First-principles data

Q: What does r²SCAN give for MgMnPdPt (I4̄m2, tetragonal)?
A: The PDOS(E_F) of manganese 3d orbitals per eV per atom of Mn is 0.14, the PDOS(E_F) of palladium 4d orbitals per eV per atom of Pd is 0.094 and the PDOS(E_F) of platinum 5d orbitals per eV per atom of Pt is 0.084.

Q: What does r²SCAN give for SrMgIr (Pnma)?
A: The PDOS(E_F) of strontium 4d orbitals per eV per atom of Sr is 0.32 and the PDOS(E_F) of iridium 5d orbitals per eV per atom of Ir is 0.46.

Q: What does r²SCAN give for GdMnB4 (Pbam)?
A: The PDOS(E_F) of gadolinium 5d orbitals per eV per atom of Gd is 0.14, the PDOS(E_F) of gadolinium 4f orbitals per eV per atom of Gd is 0.034, the PDOS(E_F) of manganese 3d orbitals per eV per atom of Mn is 0.65 and the PDOS(E_F) of boron 2p orbitals per eV per atom of B is 0.087.

Q: What does r²SCAN give for MgTiAu₆ (C2/m, monoclinic)?
A: The PDOS(E_F) of titanium 3d orbitals per eV per atom of Ti is 1.51 and the PDOS(E_F) of gold 5d orbitals per eV per atom of Au is 0.081.

Task: estimate the r²SCAN result for CaPdAu6 (P4/mmm).
Answer: PDOS(E_F) of calcium 3d orbitals per eV per atom of Ca 0.24, PDOS(E_F) of palladium 4d orbitals per eV per atom of Pd 0.29 and PDOS(E_F) of gold 5d orbitals per eV per atom of Au 0.11

Q: What does r²SCAN+rVV10 give for CoTe₂I (P1̄, triclinic)?
A: The PDOS(E_F) of cobalt 3d orbitals per eV per atom of Co is 0.53, the PDOS(E_F) of tellurium 5s orbitals per eV per atom of Te is 0.011, the PDOS(E_F) of tellurium 5p orbitals per eV per atom of Te is 0.37 and the PDOS(E_F) of iodine 5p orbitals per eV per atom of I is 0.66.

Q: What does r²SCAN give for CaIn15Sn4 (P4/mmm)?
A: The PDOS(E_F) of calcium 3d orbitals per eV per atom of Ca is 0.34, the PDOS(E_F) of indium 5s orbitals per eV per atom of In is 0.12, the PDOS(E_F) of indium 5p orbitals per eV per atom of In is 0.29, the PDOS(E_F) of tin 5s orbitals per eV per atom of Sn is 0.084 and the PDOS(E_F) of tin 5p orbitals per eV per atom of Sn is 0.43.

Task: estimate the r²SCAN result for Sc₄TaRu₅ (P4/mmm, tetragonal).
Answer: PDOS(E_F) of scandium 3d orbitals per eV per atom of Sc 0.38, PDOS(E_F) of tantalum 5d orbitals per eV per atom of Ta 0.25 and PDOS(E_F) of ruthenium 4d orbitals per eV per atom of Ru 0.37

Task: estimate the r²SCAN result for MgCu₆Al₂ (C2/c, monoclinic).
Answer: PDOS(E_F) of copper 3d orbitals per eV per atom of Cu 0.069 and PDOS(E_F) of aluminum 3p orbitals per eV per atom of Al 0.34

Task: estimate the r²SCAN result for Mg₃Rh₂Sn₂ (R3̄m, rhombohedral).
Answer: PDOS(E_F) of rhodium 4d orbitals per eV per atom of Rh 0.39, PDOS(E_F) of tin 5s orbitals per eV per atom of Sn 0.044 and PDOS(E_F) of tin 5p orbitals per eV per atom of Sn 0.49

Q: What does r²SCAN give for Zr3Cr2Ga6 (Pmmn)?
A: The PDOS(E_F) of zirconium 4d orbitals per eV per atom of Zr is 0.86, the PDOS(E_F) of chromium 3d orbitals per eV per atom of Cr is 0.69, the PDOS(E_F) of gallium 4s orbitals per eV per atom of Ga is 0.027 and the PDOS(E_F) of gallium 4p orbitals per eV per atom of Ga is 0.21.

Q: What does r²SCAN give for Y6BiP3S2 (C2/m)?
A: The PDOS(E_F) of yttrium 4d orbitals per eV per atom of Y is 0.46, the PDOS(E_F) of bismuth 6s orbitals per eV per atom of Bi is 0.002, the PDOS(E_F) of bismuth 6p orbitals per eV per atom of Bi is 0.14, the PDOS(E_F) of phosphorus 3p orbitals per eV per atom of P is 0.068 and the PDOS(E_F) of sulfur 3p orbitals per eV per atom of S is 0.063.

Q: What does r²SCAN give for TaFe₄Ga (F4̄3m, cubic)?
A: The PDOS(E_F) of tantalum 5d orbitals per eV per atom of Ta is 0.29, the PDOS(E_F) of iron 3d orbitals per eV per atom of Fe is 0.47, the PDOS(E_F) of gallium 4s orbitals per eV per atom of Ga is 0.036 and the PDOS(E_F) of gallium 4p orbitals per eV per atom of Ga is 0.20.

Task: estimate the r²SCAN result for CaZr₄N₅ (Immm, orthorhombic).
Answer: PDOS(E_F) of calcium 3d orbitals per eV per atom of Ca 0.12, PDOS(E_F) of zirconium 4d orbitals per eV per atom of Zr 0.48 and PDOS(E_F) of nitrogen 2p orbitals per eV per atom of N 0.094

Task: estimate the r²SCAN result for Ba₂Ir₃CuSn₄ (P4̄m2, tetragonal).
Answer: PDOS(E_F) of barium 5d orbitals per eV per atom of Ba 0.57, PDOS(E_F) of iridium 5d orbitals per eV per atom of Ir 0.80, PDOS(E_F) of copper 3d orbitals per eV per atom of Cu 0.13, PDOS(E_F) of tin 5s orbitals per eV per atom of Sn 0.059 and PDOS(E_F) of tin 5p orbitals per eV per atom of Sn 0.53

Task: estimate the r²SCAN result for fluorite-type YbH₂.
Answer: PDOS(E_F) of ytterbium 5d orbitals per eV per atom of Yb 0.43, PDOS(E_F) of ytterbium 4f orbitals per eV per atom of Yb 2.88 and PDOS(E_F) of hydrogen 1s orbitals per eV per atom of H 0.025